Within DFT-HSE06, a (100)-oriented surface of RuTi2B2 (P4/mbm) (8.7 Å thick film) is found to have a calculated bandgap of 0.0 eV.